Calculated properties

Crystal & Symmetry & Functional & Real part of the dielectric function at 633 nm & Imaginary part of the dielectric function at 633 nm \\
\hline
cubic Bi12AlO20 & I23, #197 & r2SCAN meta-GGA & 5.5 & 0.42 \\
trigonal Ca3Au8Bi & P3m1, #156 & r2SCAN meta-GGA & -8.5 & 15 \\
orthorhombic TaMoTe4 & Pmn21, #31 & r²SCAN+rVV10 & 7.6 & 11 \\
tetragonal LaEuIr2B2N2 & P4mm, #99 & r2SCAN meta-GGA & 4.1 & 13 \\
monoclinic Ag4Te3Se2 & C2/m, #12 & r²SCAN+rVV10 & 4.6 & 14 \\
tetragonal Ba2AuTe2F2 & P-4m2, #115 & r²SCAN+rVV10 & 4.2 & 2.0 \\
cubic SrCaInSn & F-43m, #216 & r2SCAN meta-GGA & -8.3 & 9.5 \\
tetragonal V2FePtN & P4/mmm, #123 & r2SCAN meta-GGA & -3.9 & 25 \\
hexagonal Zr2Se & P63/mmc, #194 & r2SCAN meta-GGA & 10 & 21 \\
orthorhombic Ni3Si & Pmmn, #59 & r2SCAN meta-GGA & -6.3 & 18 \\
tetragonal CoNiPt & I4mm, #107 & r2SCAN meta-GGA & -10 & 30 \\
Ti3Mn & Immm & r2SCAN meta-GGA & 9.6 & 28 \\